Computed values

We ran ωB97M-V/SMD//B3LYP-D4 with no outer waters on the [MnF$_{4}$]²⁻ anion in water (tetrahedral, sextet) and found that its highest occupied MO energy is -8.671 eV, its LUMO energy (may be a diffuse state) is 0.941 eV, its continuum-model energy of solvation is -866.1 kJ/mol and its dipole moment (origin at the center of mass) is 0.03 D.

When gaseous TiCp(OH) (name: (cyclopentadienyl)(hydroxo)titanium) is calculated with B2GP-PLYP-D3(BJ)//ωB97X-D3(BJ) (remark: not checked against measurements), the IP_vert is 6.15 eV and the adiabatic IP is 6.06 eV.

We ran r2SCAN+rVV10 on a free-standing (011) film of 8 cation layers cut from polar orthorhombic (Pca21) ZrO2 (polar axis c, with 2 H2O taken up on each face and 1 × (H⁺ taken off on the positive face and H⁺ added on the negative face) per 38 Å² cell) (remark: not checked against measurements; sensitive to the arrangement of H; the k-mesh can miss a band edge) and found that its ionization potential of the positively poled surface is 7.12 eV, its ionization energy of the negative polar surface is 5.99 eV, its electron affinity of the positive polar surface is 2.84 eV, its χ (P⁻ surface) is 1.71 eV and its theoretical band-gap energy (counting any surface states) is 4.3 eV.

When low-temperature LaIr$_{2}$Si$_{2}$ (r2SCAN lattice parameters and atomic positions) is calculated with DFT-PBEsol, the G/A (ballistic) across (001) is 0.535 ×10¹⁵ S/m², the G/A (ballistic) across (100) is 0.324 ×10¹⁵ S/m², the G/A (ballistic) across (110) is 0.312 ×10¹⁵ S/m², the G/A (ballistic) across (101) is 0.369 ×10¹⁵ S/m² and the G/A (ballistic) across (111) is 0.343 ×10¹⁵ S/m².

When the gas-phase dissociation GeH2(SMe2)⁻ (in loosely held pieces) → GeH(SMe2) + H⁻ is calculated with ωB97M-V//ωB97X-D3(BJ) (remark: not checked against measurements), the E$_{diss}$ at 0 K is 2.59 eV.

We ran B2GP-PLYP-D3(BJ)//ωB97X-D3(BJ) on the electron-attachment-induced fragmentation of vapor-phase BHBr$_{2}$ into BHBr⁻ and neutral Br (remark: not checked against measurements) and found that its thermochemical threshold at 0 K is 3.58 eV.

When MoOI adsorbed on the Mo(111) surface is calculated with detailed balance with unit sticking on RPBE//rev-vdW-DF2 (remark: the same calculation in rev-vdW-DF2 missed its lab check on binding energies), the desorption rate constant at 200 °C, log10(k/s⁻¹) is -43.3, the desorption rate constant at 300 °C, log10(k/s⁻¹) is -32.6 and the desorption rate constant at 400 °C, log10(k/s⁻¹) is -25.0.

When a Ti atom (in C6H15O3Ti; bonded to 3 O, and to 2 O of the surface) of the adsorbed product of the step O-Ti(OiPr)3* + H2O → O-Ti(OH)(OiPr)2* + iPrOH (earlier: Ti(OiPr)4 binds at O-H and loses OiPr as iPrOH) on hydroxylated anatase TiO$_{2}$(001) surface (4.7 terminal OH/nm²) (adsorbed at a surface density of 0.78 × 10¹⁴ per cm²) is calculated with HSE06 ΔSCF on r2SCAN+rVV10 geometries (remark: its lab check passed, but had no case like this; the real surface's full reconstruction is left out; the product may have lower forms; less sure for a transition metal in a compound), the Ti 2p3/2 core-level shift with respect to the substrate line is -0.61 eV.

When the reaction HfCl4 → HfCl3* + Cl* at a full inhibitor layer of acetic acid (bound by AcOH → C2H3O2* + ½ H2; 7.2 per nm²) on bare platinum(111) (in-plane cell area 1.67 nm²) is calculated with r2SCAN+rVV10 (remark: not checked against measurements; includes a rearrangement of the surface; the inhibitors move aside, over an unknown barrier), the reaction energy to the adsorbed products, relative to the separated reactants is -1.65 eV.

When an isolated neutral N–Mo atom pair (lowest electronic state found, relative to the separated-atom limit) is calculated with scalar-relativistic Hartree-Fock (remark: not checked against measurements), the V(r = 0.45 Å) is 829.7 eV, the V(r = 0.5 Å) is 617.5 eV, the V(r = 0.6 Å) is 354.7 eV, the V(r = 0.7 Å) is 203.9 eV, the V(r = 0.8 Å) is 114.9 eV and the V(r = 0.9 Å) is 63.88 eV.

We ran ωB97M-V//ωB97X-D3(BJ) on H⁺ elimination from AlH$_{3}$(AsH$_{3}$)⁺ in vacuum to yield AlH$_{2}$(AsH$_{3}$) (remark: not checked against measurements) and found that its E$_{diss}$ at 0 K is 7.99 eV.

When the etch step (*O)3SiBr + HCl(g) → (*O)3SiCl + HBr(g) (HCl replacing Br) on low-cristobalite SiO$_{2}$(101) carrying 4.9 single silanol (≡Si–OH) sites per nm² (A$_{cell}$ = 1.63 nm²) is calculated with HSE06-D3(BJ)//r2SCAN+rVV10 (remark: r2SCAN+rVV10 missed its lab check on barriers), the intrinsic activation barrier (referenced to the adsorbed reactants) is 2.07 eV, the ΔE‡ measured from the separated reactants is 1.60 eV and the reverse barrier from the adsorbed products is 1.95 eV.

We ran scalar-relativistic CCSD(T) on an isolated neutral O–Ir atom pair (b = 0 trajectory on the lowest electronic state found, as a function of relative translational energy) (remark: not checked against measurements; lacks spin-orbit coupling, which matters here) and found that its distance of closest approach at 1 eV is 1.339 Å, its distance of closest approach at 3 eV is 1.301 Å, its distance of closest approach at 10 eV is 1.211 Å, its distance of closest approach at 30 eV is 1.071 Å and its distance of closest approach at 100 eV is 0.872 Å.

When a Ti atom (bonded to 1 O at 1.95 Å and 5 N at 2.01 to 2.33 Å; 2.4 Å from the defect's centre; in the electrode's outer plane) at an O vacancy (2.1 Å into the monoclinic HfO2(010) from the electrode's outer plane) in a stack of monoclinic HfO$_{2}$(010) sandwiched between TiN(001) electrodes with an excess of 7.5 O atoms/nm² is calculated with LAK ΔSCF on r2SCAN geometries (remark: atoms' shifts narrowly missed their lab check; one small model of the interface; includes a wider rearrangement of the stack), the Ti 2p3/2 XPS peak position in binding energy (E$_{F}$ = 0, calibrated to one measured peak) is 456.03 eV and the E$_{B}$(Ti 2p) − mean E$_{B}$(Ti 2p, defect-free electrode interior) is 1.01 eV.

When an O atom (neighbours Ga at 1.86 Å (which has 4 O), Zn at 1.94 Å (4 O), In at 2.21 Å (5 O); 2.61 Å from the defect) at an O vacancy (charge +2; the missing O was bonded to 2 In and 2 Zn; nearest metals Zn at 2.4 Å, In at 2.4 Å, In at 2.4 Å, Zn at 2.9 Å and Zn at 3.4 Å) in amorphous In-Ga-Zn oxide (In:Ga:Zn = 1:1:4) is calculated with HSE06 on r2SCAN geometries (remark: such values missed their lab check; a learned potential made the glass), the C_Q (e²qQ/h) of ¹⁷O is 4.89 MHz and the EFG tensor asymmetry is 0.33.

When gaseous SnH2(OH)2 (name: dihydridodihydroxotin) is calculated with B2GP-PLYP-D3(BJ)//ωB97X-D3(BJ) (remark: not checked against measurements), the IP_vert is 11.12 eV, the adiabatic IP is 10.20 eV, the AEA is 0.15 eV and the vertical electron detachment energy of the anion is 1.64 eV.

We ran harmonic transition-state theory on RPBE//rev-vdW-DF2 on the step in which adsorbed N$_{2}$H$_{4}$ and adsorbed O react to give adsorbed NH$_{2}$NH and adsorbed OH on Ru(10$\bar{1}$1) (remark: the barrier may be too low, as DFT didn't follow the whole path) and found that its log10 of the forward rate constant in s⁻¹ at 200 °C, per site at unit coverages is 6.7, its log10 of the forward rate constant in s⁻¹ at 300 °C, per site at unit coverages is 7.7, its log10 of the forward rate constant in s⁻¹ at 400 °C, per site at unit coverages is 8.4 and its log10 k$_{b}$ (s⁻¹ per site, unit coverages) at 300 °C is 6.6.

When the gas-phase reaction Ru(CO)4(thf) → Ru(CO)4 + THF (thf: tetrahydrofuran) is calculated with a collision-limit estimate on r2SCAN-D4//PBE0-D3(BJ) (remark: not checked against measurements), the log₁₀ of the upper-bound high-pressure-limit rate coefficient in s⁻¹ at 200 °C is 10.8 and the log₁₀ of the upper-bound high-pressure-limit rate coefficient in s⁻¹ at 300 °C is 12.2.

When SiH$_{3}$F* on Si-terminated TiSi$_{2}$(021) (C49 phase, cell with a < c < b) is calculated with optB88-vdW//rev-vdW-DF2 (remark: the same calculation in rev-vdW-DF2 missed its lab check on binding energies), the ΔG$_{ads}$ (harmonic approximation, 200 °C, 10 Pa) is 0.78 eV, the ΔG$_{ads}$ (harmonic approximation, 300 °C, 10 Pa) is 1.01 eV and the ΔG$_{ads}$ (harmonic approximation, 400 °C, 10 Pa) is 1.23 eV.

We ran r2SCAN with a full core hole on the O atom (of those within 4 Å) whose 1s level changes most at an O vacancy (charge 0) in amorphous indium gallium zinc oxide with an atomic ratio of In:Ga:Zn = 10:1:1 (remark: such values missed their lab check; a learned potential made the glass; most sites may ionize in a larger cell; some sites include a lasting rearrangement of the glass) and found that its mean O K-edge absorption onset over 14 sites (cross-section threshold 0.25 Mb, 1 eV broadening, calibrated to the measured ZnO peak) is 531.27 eV, its lowest O K-edge XAS onset energy among 14 sites (at a cross section of 0.25 Mb, broadened by 1 eV, aligned to the experimental ZnO peak) is 530.85 eV, its maximum O K-edge absorption onset over 14 sites (cross-section threshold 0.25 Mb, 1 eV broadening, calibrated to the measured ZnO peak) is 531.55 eV, its standard deviation (1σ) of the O K-edge absorption onset over 14 sites is 0.19 eV, its site-averaged oxygen K-edge X-ray absorption onset for the 3 atoms bound to 2 indium and 1 gallium (taken at 0.25 Mb after 1 eV broadening and calibration to the experimental peak of ZnO) is 531.34 eV and its O K-edge XAS onset energy averaged over the 5 sites coordinated by 4 In (at a cross section of 0.25 Mb, broadened by 1 eV, aligned to the experimental ZnO peak) is 531.17 eV.

We ran ωB97M-V//ωB97X-D3(BJ) on the dissociation of gas-phase WH⁺ into W⁺ and H (remark: not checked against measurements; includes a large, rough spin-orbit shift) and found that its E$_{diss}$ at 0 K is 2.53 eV.

When Ag_Al at the Σ5 (310)[001] STGB of CsCl-type RuAl (substitutional at the most open Al site, one solute per 0.84 nm²) is calculated with DFT-r2SCAN (remark: not checked against measurements), the impurity segregation energy with respect to a substitutional lattice site in bulk RuAl (negative if bound) is -1.67 eV.

We ran HISS + transition-state theory with a kT/h prefactor on an O vacancy near the interface of amorphous HfO2 on amorphous InGaZn4O7 (0.8 Å into the amorphous HfO2 from interface 2, total charge +2, reaction: H in the O vacancy + H on a nearby anion → the vacancy + H2) (remark: one path at one site in one model; the reactants have a lower arrangement; not checked against measurements) and found that its lg(k$_{f}$/s⁻¹), ZPE-corrected, at 125 °C is 10.4 and its lg(k$_{f}$/s⁻¹), ZPE-corrected, at 400 °C is 11.7.

We ran DFT (LDA) on Sr-substituted wurtzite ZnO (25% cation-site substitution) (fully relaxed Zn$_{36}$Sr$_{12}$O$_{48}$ supercell, one special quasi-random structure) (remark: not checked against measurements) and found that its unit-cell dimension a is 3.354 Å and its unit-cell edge c is 5.294 Å.

When Sc-substituted wurtzite AlN (8.33% cation-site substitution) ((0001) film, +3% biaxial strain, one Al$_{44}$Sc$_{4}$N$_{48}$ SQS, lowest-barrier unconstrained switching path found, 48 f.u.) is calculated with DFT (LDA) (remark: not checked against measurements), the polarization switching barrier is 69.0 meV per formula unit.

When an Al atom (bonded to 4 O at 1.77 to 1.89 Å; 1.5 Å into the amorphous Al2O3 from the interface at the C face (000-1) of 4H-SiC) in a stack of Al$_{2}$O$_{3}$-covered 4H-SiC(0001) is calculated with r2SCAN ΔSCF on HSE06 geometries (remark: atoms' shifts narrowly missed their lab check; one small model of the interface; the frozen core made Al's shifts 12% off in test molecules), the Al 2p CLS vs. mean BE inside a-Al$_{2}$O$_{3}$ is 0.98 eV.

When Pca2₁ ZrO$_{2}$ with Ba on 3.12% and Ta on 6.25% of the cation sites (fully relaxed Zr$_{29}$Ta$_{2}$BaO$_{64}$ supercell, one special quasi-random structure) is calculated with DFT (LDA), the average low-frequency dielectric constant at constant strain is 25.8, the static relative permittivity ε$_{r}$ along the long axis a at constant strain is 22.5, the static relative permittivity ε$_{r}$ along the b axis at constant strain is 28.7 and the static dielectric tensor component ε$_{33}$ at fixed strain, with 3 along the polar axis c is 26.1.

When the decomposition of chemisorbed or physisorbed CH$_{2}$CH to surface-bound C$_{2}$H$_{2}$ and H on Ni/Si-terminated NiSi(111) is calculated with RPBE//rev-vdW-DF2, the activation energy from the adsorbed reactant is 1.49 eV.

When an O vacancy with added NH near the a-Al$_{2}$O$_{3}$/a-InGaZn$_{4}$O$_{7}$ interface (a-Al$_{2}$O$_{3}$ side of interface 1, d = 0.2 Å) is calculated with DFT-r2SCAN (remark: one site in one model; a nearby site is lower; a lower state of another sort isn't counted; a lower structure may be missing; the passivant doesn't stay bonded at the defect; not checked against measurements), the E$_{bind}$(NH) (relative to the isolated radical, Fermi energy at the VBM of amorphous InGaZn$_{4}$O$_{7}$, positive if exothermic) is 2.20 eV.

When P on Ge's site next to interstitial O in diamond-cubic Ge (Fd-3m) (at the measured lattice, charge +1) is calculated with DFT-r2SCAN (remark: such values missed their lab check; one k-point can split like atoms by about 0.3 eV), the initial-state Ge 2p core-level binding energy shift relative to the pristine crystal for an atom 2.5 Å from the defect center is 0.43 eV, the initial-state Ge 2p core-level binding energy shift relative to the pristine crystal for an atom 2.6 Å from the defect center is 0.46 eV, the initial-state Ge 2p core-level binding energy shift relative to the pristine crystal for an atom 2.7 Å from the defect center is 0.45 eV, the initial-state Ge 2p core-level binding energy shift relative to the pristine crystal for an atom 2.8 Å from the defect center is 0.48 eV, the initial-state Ge 2p core-level binding energy shift relative to the pristine crystal for an atom 3.7 Å from the defect center is 0.30 eV and the Ge 2p BE(defective) − BE(pristine), initial state only, 2-atom mean for the lower-valued of 2 kinds of site at 3.8 Å from the defect centre is 0.08 eV.

We ran rev-vdW-DF2 on the reaction Ti(CH3C(CH3)O)* → Ti* + CH3C(CH3)O* on Al-terminated γ-TiAl(110) (remark: this method missed its lab check) and found that its activation energy from the adsorbed reactant is 1.69 eV.

When AlN (P63mc) (wurtzite structure, in tension along [0001], other stresses relaxed) is calculated with DFT-r2SCAN, the ΔV/V$_{0}$ at 1% tensile strain is 0.6 %, the ΔV/V$_{0}$ at 2.5% tensile strain is 1.6 %, the ΔV/V$_{0}$ at 5% tensile strain is 3.4 %, the ΔV/V$_{0}$ at 7.5% tensile strain is 5.3 %, the ΔV/V$_{0}$ at 10% tensile strain is 7.4 % and the ΔV/V$_{0}$ at 12.5% tensile strain is 9.6 %.